First-principles data

| Compound | Space group | System | Method | Remark | Volume [Å³ per atom] |
|---|---|---|---|---|---|
| MgPt2Al | P4/mmm | +0.5% [001] uniaxial strain | PET-OMAD-S (machine-learned potential) | - | 14.9 |
| Rh8Cu | I4/mmm | - | PET-MAD-S 1.6 (machine-learned potential) | - | 13.6 |
| Fe9Al2Ga | P-3m1 | - | DFT-PBEsol | - | 11.7 |
| TiCu2 | Cmcm | +1.5% [001] uniaxial strain | EAM (force field) | doubtful: it relaxed to a cell whose proportions differ from the given one's by over 8% | 13.9 |